{"formula": "HCHO on Ru(0001) precovered with 1.3 ethylbenzene molecules per nm²", "case": "1.59 nm² cell, PhEt: ethylbenzene", "xc": "r2SCAN+rVV10//rev-vdW-DF2", "remark": "the same calculation in rev-vdW-DF2 missed its lab check on clean surfaces; the clean surface's cell may differ in width", "change in adsorbate binding energy from the clean surface (positive = weakened, negative = strengthened) [eV]": -0.17}
{"formula": "HCO on Ir(111) in the presence of preadsorbed acac (1.9 ligands/nm²)", "case": "1.61 nm² cell, acac: acetylacetonate", "xc": "RPBE//rev-vdW-DF2", "remark": "the same calculation in rev-vdW-DF2 missed its lab check on clean surfaces; the clean surface's cell may differ in width", "change in adsorbate binding energy from the clean surface (positive = weakened, negative = strengthened) [eV]": 0.02}